DFT results

We ran r2SCAN+rVV10 on the band of the symmetric C-H stretch of CH3 bonded to N (6 modes per cell) at the reacting site after the step O-H* + Hf(NMe2)4 → O-Hf(NMe2)3* + HNMe2 on Si0.5Ge0.5(100) decorated with OH on each dimer's Si atom and H on its Ge atom, zigzag along the row (cell area 1.2 nm²) (remark: one random arrangement of the alloy; the product may have lower forms) and found that its harmonic wavenumber (intensity-weighted mean) is 2920 cm-1, its anharmonic wavenumber (Morse estimate) is 2788 cm-1 and its harmonic wavenumber with D in place of H is 2098 cm-1.

We ran rev-vdW-DF2 on the band of the O-H stretch of hydrogen-bonded OH bonded to Ga (one mode per cell) at the reacting site after the step O-SnMe3* + H2O → O-SnMe2(OH)* + CH4 (earlier: SnMe4 binds at O-H and loses Me as CH4) on OH-terminated amorphous InGaZnO4 (6.9 OH nm⁻²) (cell area 1.2 nm²) (remark: such values missed their lab check in r2SCAN+rVV10; one small patch, and a learned potential made the glass; the product may have lower forms) and found that its harmonic wavenumber is 3306 cm-1.

We ran RPBE on a hydrogen–vacancy defect pair (H(i)–V(W)) in tungstenite (WS2) (P6_3/mmc) (2H polytype, at the measured lattice, charge -2, Cs symmetry, local vibrational mode: the 3rd highest of 3, a bend or wag of H across its bond to S) and found that its harmonic wavenumber is 653 cm-1.

We ran r2SCAN+rVV10 on the band of the Si-O stretch of O bonded to Hf and Si (mixed with the Hf-O stretch of O bonded to Hf and Si; one mode per cell) at the reacting site after the step O-HfCl3* + H2Se → O-HfCl2(SeH)* + HCl (earlier: HfCl4 binds at O-H and loses Cl as HCl) on α-cristobalite SiO2(101) slab bearing 4.9 single silanols (≡Si-OH) per square nanometer of surface (cell area 1.6 nm²) (remark: such values missed their lab check in r2SCAN+rVV10; the product may have lower forms) and found that its harmonic wavenumber is 1027 cm-1 and its harmonic wavenumber with D in place of H is 1028 cm-1.

When the band of the antisymmetric C-H stretch of CH3 bonded to O (2 modes per cell) at the reacting site before the step OMe* → O* + CH3* (earlier: OMe is adsorbed alone) on bare Mo(110) (1.1 nm² cell) is calculated with rev-vdW-DF2 (remark: such values missed their lab check in r2SCAN+rVV10), the harmonic wavenumber (intensity-weighted mean) is 3015 cm-1.

We ran HSE06 at r2SCAN's lattice on a hydrogen–titanium defect pair (H(i)–Ti(Ga)) in β-Ga2O3 (C2/m) (charge +1, at a 6-fold site of Ga, C1 symmetry, local vibrational mode: the highest of 2, mainly a stretch of O-H) (remark: rough, as the stretch pulls hard on its neighbours) and found that its harmonic wavenumber is 3494 cm-1.

We ran r2SCAN on a titanium–magnesium defect pair (Ti(Si)–Mg(Si)) in 4H-SiC (4H polytype, charge -1, C1 symmetry, local vibrational mode: the 3rd highest of 4, mostly of atoms other than the defect's Mg, in a phonon gap) (remark: its lab check passed, but had no case like this) and found that its harmonic wavenumber is 678 cm-1, its harmonic wavenumber (²⁶Mg in place of ²⁴Mg at the defect's Mg) is 676 cm-1 and its harmonic wavenumber (¹³C in place of ¹²C at a C 2.06 Å from the defect's Mg) is 662 cm-1.

When the band of the twist of NH2 bonded to Hf and Si (mixed with the wag of NH2 bonded to Hf and Si; 2 modes per cell) at the reacting site before the step N-H* + N-HfCl3* → (N)2HfCl2* + HCl (earlier: HfCl4 binds at N-H and loses Cl as HCl) on NH2/NH-terminated β-Si3N4(0001) (6.0 NH2 nm⁻², 6.0 NH nm⁻²) (cell area 1.5 nm²) is calculated with rev-vdW-DF2 (remark: such values missed their lab check in r2SCAN+rVV10), the harmonic wavenumber (intensity-weighted mean) is 953 cm-1.

We ran r2SCAN on Si on Ge's site next to a vacancy of O in rutile GeO2 (P42/mnm) (charge 0, C2v symmetry, local vibrational mode: the highest of 2, mainly a stretch of O-Si) (remark: its lab check passed, but had no case like this) and found that its harmonic wavenumber is 929 cm-1, its harmonic wavenumber (³⁰Si in place of ²⁸Si at the defect's Si) is 925 cm-1 and its harmonic wavenumber (¹⁸O in place of ¹⁶O at an O 1.67 Å from the defect's Si) is 896 cm-1.

When a hydrogen–vacancy defect pair (H(i)–V(O)) in tetragonal TiSrO3 (I4/mcm) (charge +1, Cs but nearly C2v symmetry, local vibrational mode: the 2nd highest of 3, a bend or wag of H across its bonds to Ti and Ti) is calculated with RPBE at r2SCAN's lattice (remark: the perfect host has unstable modes in r2SCAN; the H fills the vacancy; may lie within the host's longitudinal optical band), the harmonic wavenumber (70-site cell, one k-point) is 859 cm-1.

When the band of the C-H stretch of CH bonded to two C and Co (5 modes per cell) at the reacting site after the step CoCp(CO)2 → Co(C5H5)(CO)* + CO* on bare iridium (111) substrate (cell area 1.0 nm²) is calculated with PBEsol (remark: such values missed their lab check in r2SCAN+rVV10; the product may have lower forms), the harmonic wavenumber (intensity-weighted mean) is 3143 cm-1.

When the band of the wag of SH2 bonded to Zn (the 3rd highest in wavenumber of 3 such; one mode per cell) at the reacting site after the step S-H* + MoO2Cl2 → S-MoO2Cl* + HCl on H2S-covered zinc-blende ZnS(110) (one molecule per topmost Zn, degree of dissociation into SH and H equal to 1/3) (cell area 1.2 nm²) is calculated with PBEsol (remark: the product may have lower forms), the harmonic wavenumber is 532 cm-1.

When the band of the rock of CH3 bonded to O (mixed with the O-C stretch of CH3 bonded to O; 7 modes per cell) at the reacting site after the step Si-H* + Hf(OMe)4 → Si-Hf(OMe)3* + MeOH on H/Si(100)-(2×1) at 1 ML coverage (one H on each dimerized Si) (cell area 1.2 nm²) is calculated with r2SCAN+rVV10 (remark: the product may have lower forms), the harmonic wavenumber (intensity-weighted mean) is 1177 cm-1 and the harmonic wavenumber with D in place of H is 993 cm-1.

When the band of the W-O stretch of O bonded to Mo and W (mixed with the Mo-O stretch of O bonded to Mo and W; one mode per cell) at the reacting site after the step MoOCl4 → MoOCl3* + Cl* on bare tungsten (110) substrate (cell area 1.1 nm²) is calculated with PBEsol (remark: such values missed their lab check in r2SCAN+rVV10; the product may have lower forms), the harmonic wavenumber is 623 cm-1.

When Sc on Al's site next to interstitial N in wurtzite AlN (P63mc) (charge +1, Cs symmetry, local vibrational mode: the only one, mainly a stretch of N-N) is calculated with RPBE at r2SCAN's lattice, the harmonic wavenumber is 1544 cm-1.

We ran RPBE at r2SCAN's lattice on a silicon–magnesium defect pair (Si(Hf)–Mg(Hf)) in hafnium zirconium oxide HfZrO4 (Pc) (polar orthorhombic phase, Hf and Zr in alternate (001) planes, charge -2, C1 symmetry, local vibrational mode: the 2nd highest of 3) (remark: its lab check passed, but had no case like this) and found that its harmonic wavenumber is 866 cm-1.

When a hydrogen–zinc defect pair (H(i)–Zn(Ga)) in gallium arsenide GaAs (charge 0, C3v symmetry, local vibrational mode: the 2nd highest of 2, a bend or wag of H across its bonds to As and Zn, 2-fold degenerate) is calculated with PBEsol at r2SCAN's lattice, the harmonic wavenumber (64-site cell, one k-point) is 374 cm-1.

We ran RPBE at r2SCAN's lattice on a vacancy–aluminum defect pair (V(O)–Al(La)) in hexagonal La2O3 (charge +2, at a 6-fold site of O, 4-fold site of O and a 4-fold site of O, C1 symmetry, local vibrational mode: the highest of 4) (remark: its lab check passed, but had no case like this) and found that its harmonic wavenumber is 642 cm-1.

When a gain peak (mostly the N-C stretch of CH3 bonded to N) in the infrared difference spectrum (after less before, reacting groups only, field normal to the surface, 20 cm-1 line width) of the step NMe2* → MeN=CH2* + H* (earlier: NMe2 is adsorbed alone) on bare ruthenium (0001) substrate (cell area 1.0 nm²) is calculated with r2SCAN+rVV10 (remark: such values missed their lab check in r2SCAN+rVV10; the product may have lower forms), the harmonic wavenumber is 1109 cm-1.

We ran PBEsol on the band of the In-Cl stretch of Cl bonded to In (one mode per cell) at the reacting site after the step HfCl4 → HfCl3* + Cl* on clean InAs(110) (cell area 1.6 nm²) (remark: the product may have lower forms) and found that its harmonic wavenumber is 310 cm-1.

When a vacancy–silicon defect pair (V(P)–Si(In)) in indium phosphide InP (charge 0, Cs symmetry, local vibrational mode: the 5th highest of 6, in a phonon gap) is calculated with r2SCAN (remark: its lab check passed, but had no case like this), the harmonic wavenumber is 193 cm-1 and the harmonic wavenumber (³⁰Si in place of ²⁸Si at the defect's Si) is 191 cm-1.

When a silicon–silver defect pair (Si(Zn)–Ag(Zn)) in zinc oxide ZnO (charge +2, C1 symmetry, local vibrational mode: the 4th highest of 4, mostly of atoms other than the defect's Si) is calculated with r2SCAN (remark: its lab check passed, but had no case like this), the harmonic wavenumber is 775 cm-1 and the harmonic wavenumber (³⁰Si in place of ²⁸Si at the defect's Si) is 774 cm-1.

When Mn on Ga's site next to P on N's site in wurtzite GaN (P63mc) (charge +1, Cs but nearly C3v symmetry, local vibrational mode: the highest of 3, mainly a stretch of Mn-P, in a phonon gap) is calculated with RPBE at r2SCAN's lattice (remark: its lab check passed, but had no case like this), the harmonic wavenumber is 458 cm-1.

When the band of the skeletal bend at CH bonded to two C and Ru (mixed with the antisymmetric Ru-C stretch of CH bonded to two C and Ru; the lower in wavenumber of 2 such; 2 modes per cell) at the reacting site after the step RuCp2 → Ru(C5H5)* + C5H5* on bare Al(111) (1.1 nm² cell) is calculated with r2SCAN+rVV10 (remark: such values missed their lab check in r2SCAN+rVV10; the product may have lower forms), the harmonic wavenumber (intensity-weighted mean) is 582 cm-1 and the harmonic wavenumber with D in place of H is 517 cm-1.

When the band of the antisymmetric deformation of CH3 bonded to N (the lower in wavenumber of 2 such; 2 modes per cell) at the reacting site before the step NMe2* + H* → HNMe2 (earlier: HNMe2 dissociates at a bond to H) on bare rhodium (111) substrate (cell area 1.0 nm²) is calculated with r2SCAN+rVV10 (remark: such values missed their lab check in r2SCAN+rVV10), the harmonic wavenumber (intensity-weighted mean) is 1389 cm-1 and the harmonic wavenumber with D in place of H is 996 cm-1.

When nitrogen at the oxygen position (N(O)) in cubic Sc2O3 (Ia-3) (charge +4, C1 symmetry, local vibrational mode: the 2nd highest of 2, an asymmetric O-N-O stretch) is calculated with RPBE at r2SCAN's lattice (remark: its lab check passed, but had no case like this), the harmonic wavenumber is 922 cm-1.

We ran PBEsol on a nitrogen–carbon defect pair (N(S)–C(S)) in 2H-MoS2 (2H polytype, at the measured lattice, charge -1, C3v symmetry, local vibrational mode: the 3rd highest of 4, 2-fold degenerate) and found that its harmonic wavenumber is 639 cm-1.

When a silicon–boron defect pair (Si(Hf)–B(Si)) in HfSiO4 (I4_1/amd) (charge -2, Cs symmetry, local vibrational mode: the highest of 3, in a phonon gap) is calculated with HSE06 at r2SCAN's lattice (remark: its lab check passed, but had no case like this), the harmonic wavenumber is 828 cm-1.

When aluminum at the yttrium position (Al(Y)) in cubic Y2O3 (Ia-3) (charge +2, C2 symmetry, local vibrational mode: the 2nd highest of 2, mainly a stretch of O-Al) is calculated with HSE06 at r2SCAN's lattice (remark: its lab check passed, but had no case like this; may lie within the host's longitudinal optical band), the harmonic wavenumber is 649 cm-1.

We ran r2SCAN on interstitial hydrogen (H(i)) in zinc telluride ZnTe (charge -1, C2v symmetry, local vibrational mode: the 2nd highest of 4) and found that its harmonic wavenumber is 1123 cm-1, its harmonic wavenumber (64-site cell, one k-point) is 1059 cm-1 and its harmonic wavenumber (D in place of the defect's H) is 799 cm-1.

We ran r2SCAN+rVV10 on the band of the Al-O stretch of OH bonded to two Al (5 modes per cell) at the reacting site before the step O-H* + O-HfCl3* → (O)2HfCl2* + HCl (earlier: HfCl4 binds at O-H and loses Cl as HCl) on hydroxylated α-Al2O3(0001), with 15.3 bridging OH per nm² (1.4 nm² cell) (remark: such values missed their lab check in r2SCAN+rVV10; less sure, as it couples to atoms that were held) and found that its harmonic wavenumber (intensity-weighted mean) is 697 cm-1 and its harmonic wavenumber with D in place of H is 683 cm-1.

When Si on In's site next to Ti on In's site in bixbyite In2O3 (Ia-3) (charge +2, C1 symmetry, local vibrational mode: the 3rd highest of 5 found about its light atoms) is calculated with r2SCAN (remark: its lab check passed, but had no case like this), the harmonic wavenumber is 744 cm-1, the harmonic wavenumber (³⁰Si in place of ²⁸Si at the defect's Si) is 733 cm-1 and the harmonic wavenumber (¹⁸O in place of ¹⁶O at an O 1.69 Å from the defect's Si) is 735 cm-1.